Simulation summary

neutral Sr atom interacting with a neutral Cs atom in vacuum, b = 0 trajectory on the lowest electronic state found, as a function of relative translational energy; scalar-relativistic ωB97M-V (remark: not checked against measurements); distance of closest approach at 1000 eV: 0.705 Å; distance of closest approach at 3000 eV: 0.498 Å